reactant complex of the gas-phase reaction Ru(chd)(CO)2 + HOSiH2OSiH2OH → RuH(OSiH2OSiH2OH)(chd)(CO)2, singlet; second reactant: a molecular model of a pair of neighbouring silanols; surface modeled: silica; chd: 1,3-cyclohexadiene by PBE0-D3(BJ)//ωB97X-D3(BJ) (remark: not checked against measurements) → relative enthalpy at 298 K (vs. separated reactants) -125.9 kJ mol⁻¹
encounter complex in the gas-phase protolytic reaction of Ga(C2H5)3 with HCOOH yielding Ga(C2H5)2(HCOO) and C2H6, 2S+1 = 1 by ωB97M-V//ωB97X-D3(BJ) (remark: not checked against measurements) → relative enthalpy at 298 K (vs. separated reactants) -52.2 kJ mol⁻¹
entrance-channel complex of the gas-phase GaF3 + SiH2Cl2 → Ga(SiHCl2)F2 + HF silylation, 2S+1 = 1 by r²SCAN-D4//ωB97X-D3(BJ) (remark: not checked against measurements) → relative enthalpy at 298 K (vs. separated reactants) -59.5 kJ mol⁻¹
the reactant complex of the gas-phase oxidative addition RhCp(CO) + SiH2Cl2 → RhH(SiHCl2)Cp(CO), singlet by r²SCAN-D4//ωB97X-D3(BJ) (remark: not checked against measurements) → relative enthalpy at 298 K (vs. separated reactants) -96.1 kJ mol⁻¹
the product complex of the gas-phase ligand exchange SiF4 + Al(CH3)2Cl → SiClF3 + Al(CH3)2F, singlet by ωB97M-V//ωB97X-D3(BJ) (remark: not checked against measurements) → relative enthalpy at 298 K (vs. separated reactants) 1.1 kJ mol⁻¹
the reactant complex of the gas-phase ligand exchange PtF6 + AlH(CH3)2 → PtHF5 + Al(CH3)2F, triplet by ωB97M-V//ωB97X-D3(BJ) (remark: not checked against measurements; strong spin-orbit coupling is left out) → relative enthalpy at 298 K (vs. separated reactants) -528.2 kJ mol⁻¹
the product complex of the gas-phase protolysis Al(CH3)2Cl + HI → Al(CH3)2I + HCl, singlet by PW6B95-D3(BJ)//ωB97X-D3(BJ) (remark: not checked against measurements) → relative enthalpy at 298 K (vs. separated reactants) -16.2 kJ mol⁻¹
post-reactive complex for Ti(CH3)Cl3 + BH3 → TiHCl3 + BH2CH3 (ligand exchange, gas phase), 2S+1 = 1 by r²SCAN-D4//ωB97X-D3(BJ) (remark: not checked against measurements) → relative enthalpy at 298 K (vs. separated reactants) -178.3 kJ mol⁻¹
the reactant complex of the gas-phase reaction Si(CH3)2(N(CH3)2)2 + cyclo[OSiH2OSiH2OSiH2] → Si(CH3)2(N(CH3)2)(OSiH2OSiH2OSiH2N(CH3)2), singlet; second reactant: a molecular model of a siloxane ring of three Si; surface modeled: silica by ωB97M-V//ωB97X-D3(BJ) (remark: not checked against measurements) → relative enthalpy at 298 K (vs. separated reactants) -23.4 kJ mol⁻¹
product complex for WCl5 + Si(NH2)4 → W(NH2)Cl4 + SiCl(NH2)3 in the gas phase, doublet; second reactant: a molecular model of an amino group; surface modeled: silicon nitride by ωB97M-V//ωB97X-D3(BJ) (remark: not checked against measurements; strong spin-orbit coupling is left out) → relative enthalpy at 298 K (vs. separated reactants) -149.7 kJ mol⁻¹
an intermediate of the gas-phase ligand exchange MoO2F2 + AlH(CH3)2 → MoH(O)2F + Al(CH3)2F, singlet, with both the old and the new bonds by ωB97M-V//ωB97X-D3(BJ) (remark: not checked against measurements) → relative enthalpy at 298 K (vs. separated reactants) -137.7 kJ mol⁻¹
the reactant complex of the gas-phase protolysis CuCl + (CH3)3CNH2 → Cu((CH3)3CNH) + HCl, singlet by r²SCAN-D4//ωB97X-D3(BJ) (remark: not checked against measurements) → relative enthalpy at 298 K (vs. separated reactants) -203.2 kJ mol⁻¹
reactant complex of the gas-phase abstraction Ru(EtCp)2 + H → Ru(cyclo[C(CH2CH2)CHCHCHCH])(EtCp) + H2, doublet state by PBE0-D3(BJ)//ωB97X-D3(BJ) (remark: not checked against measurements) → relative enthalpy at 298 K (vs. separated reactants) -0.9 kJ mol⁻¹
product complex of the gas-phase ligand exchange Pt(MeCp)(CH3)3 + BH3 → PtH(MeCp)(CH3)2 + BH2CH3, 2S+1 = 1 by ωB97M-V//ωB97X-D3(BJ) (remark: not checked against measurements) → relative enthalpy at 298 K (vs. separated reactants) -86.5 kJ mol⁻¹
encounter complex in the gas-phase protolytic reaction of NbF5 with H2O2 yielding Nb(OOH)F4 and HF, 2S+1 = 1 by PW6B95-D3(BJ)//ωB97X-D3(BJ) (remark: not checked against measurements) → relative enthalpy at 298 K (vs. separated reactants) -66.4 kJ mol⁻¹
the reactant complex of the gas-phase ligand exchange AlH(CH3)2 + SiH2Cl2 → Al(CH3)2Cl + SiH3Cl, singlet by ωB97M-V//ωB97X-D3(BJ) (remark: not checked against measurements) → relative enthalpy at 298 K (vs. separated reactants) -30.6 kJ mol⁻¹
reactant complex of the gas-phase abstraction Mo((CH3)3CN)2(N(CH3)2)2 + H → Mo(CH3C(CH2)(CH3)N)((CH3)3CN)(N(CH3)2)2 + H2, doublet state by PBE0-D3(BJ)//ωB97X-D3(BJ) (remark: not checked against measurements) → relative enthalpy at 298 K (vs. separated reactants) -42.4 kJ mol⁻¹
encounter complex in the gas-phase protolytic reaction of SiHCl3 with HN(CH3)2 yielding SiHCl2N(CH3)2 and HCl, 2S+1 = 1 by PBE0-D3(BJ)//ωB97X-D3(BJ) (remark: not checked against measurements) → relative enthalpy at 298 K (vs. separated reactants) -31.4 kJ mol⁻¹
pre-addition complex of MoO2F2 with CH3OH en route to Mo(OHCH2O)(OH)F2 in the gas phase, 2S+1 = 1 by PBE0-D3(BJ)//ωB97X-D3(BJ) (remark: not checked against measurements) → relative enthalpy at 298 K (vs. separated reactants) -55.2 kJ mol⁻¹
prereaction complex for SiCl3(CH2CH2CH3)(g) + Si(O)(OSiH3)3(g) → SiCl3(CHCH2CH3)(g) + Si(OH)(OSiH3)3(g), doublet; second reactant: a molecular model of a non-bridging oxygen, which is an Si-O radical; surface modeled: silica by PW6B95-D3(BJ)//ωB97X-D3(BJ) (remark: not checked against measurements) → relative enthalpy at 298 K (vs. separated reactants) -31.7 kJ mol⁻¹
pre-reaction complex for the gas-phase abstraction reaction TiBr4 + H → TiBr3 + HBr, doublet state by ωB97M-V//ωB97X-D3(BJ) (remark: not checked against measurements) → relative enthalpy at 298 K (vs. separated reactants) 1.6 kJ mol⁻¹
intermediate in the gas-phase exchange of ligands between NbBr5 and AlCl3 to give NbBr4Cl and AlBrCl2, S = 0, new bonds formed and old bonds not yet broken by PBE0-D3(BJ)//ωB97X-D3(BJ) (remark: not checked against measurements) → relative enthalpy at 298 K (vs. separated reactants) -97.1 kJ mol⁻¹
the product complex of the gas-phase silylation MoH2Cp2 + SiH4 → MoH2(SiH3)Cp + CpH, singlet by r²SCAN-D4//ωB97X-D3(BJ) (remark: not checked against measurements) → relative enthalpy at 298 K (vs. separated reactants) -1.0 kJ mol⁻¹
intermediate in the gas-phase exchange of ligands between MoF6 and AlI3 to give MoF5I and AlFI2, S = 0, new bonds formed and old bonds not yet broken by PW6B95-D3(BJ)//ωB97X-D3(BJ) (remark: not checked against measurements) → relative enthalpy at 298 K (vs. separated reactants) -46.5 kJ mol⁻¹
post-reactive complex for MoF5 + AlH3 → MoHF4 + AlH2F (ligand exchange, gas phase), doublet state by r²SCAN-D4//ωB97X-D3(BJ) (remark: not checked against measurements) → relative enthalpy at 298 K (vs. separated reactants) -254.8 kJ mol⁻¹
prereaction complex for SiCl3(CH2CH2CH3)(g) + Si(OCH3)(OSiH3)3(g) → SiCl2(OCH3)(CH2CH2CH3)(g) + SiCl(OSiH3)3(g), singlet; second reactant: a molecular model of a methoxy group; surface modeled: silica by PBE0-D3(BJ)//ωB97X-D3(BJ) (remark: not checked against measurements) → relative enthalpy at 298 K (vs. separated reactants) -26.7 kJ mol⁻¹
pre-reaction adduct of MoOCl4 with Si(OH)2(OSiH3)2 on the gas-phase route to MoO(OSi(OH)(OSiH3)2)Cl3 + HCl, singlet; second reactant: a molecular model of a geminal silanol; surface modeled: silica by PBE0-D3(BJ)//ωB97X-D3(BJ) (remark: not checked against measurements) → relative enthalpy at 298 K (vs. separated reactants) -66.0 kJ mol⁻¹
the reactant complex of the gas-phase reaction Ru(C6H6)(chd) + Si(O)(OSiH3)3 → Ru(cyclo[CH2CHCHCHCHCH])(C6H6) + Si(OH)(OSiH3)3, doublet; second reactant: a molecular model of a non-bridging oxygen, which is an Si-O radical; surface modeled: silica; chd: 1,3-cyclohexadiene by ωB97M-V//ωB97X-D3(BJ) (remark: not checked against measurements) → relative enthalpy at 298 K (vs. separated reactants) -210.2 kJ mol⁻¹
reactant complex of the gas-phase abstraction Mo(N(CH3)2)4 + OH → Mo(CH3NCH2)(N(CH3)2)3 + H2O, doublet state by r²SCAN-D4//ωB97X-D3(BJ) (remark: not checked against measurements) → relative enthalpy at 298 K (vs. separated reactants) -311.6 kJ mol⁻¹
reactant complex of the gas-phase reaction Al(CH3CH(CH3)O)(CH3)2 + Si(OH)(NH2)3 → Al(CH3CH(CH3)O)(OSi(NH2)3)(CH3) + CH4, singlet; second reactant: a molecular model of a silanol on nitride; surface modeled: silicon nitride by ωB97M-V//ωB97X-D3(BJ) (remark: not checked against measurements) → relative enthalpy at 298 K (vs. separated reactants) -129.6 kJ mol⁻¹
the product complex of the gas-phase ligand exchange InCl3 + Al(CH3)3 → In(CH3)Cl2 + Al(CH3)2Cl, singlet by ωB97M-V//ωB97X-D3(BJ) (remark: not checked against measurements) → relative enthalpy at 298 K (vs. separated reactants) -197.1 kJ mol⁻¹
the product complex of the gas-phase silylation Al(CH3CH(CH3)O)(CH3)2 + Si2H6 → Al(CH3CH(CH3)O)(SiH3)(CH3) + SiH3CH3, singlet by PBE0-D3(BJ)//ωB97X-D3(BJ) (remark: not checked against measurements) → relative enthalpy at 298 K (vs. separated reactants) -30.5 kJ mol⁻¹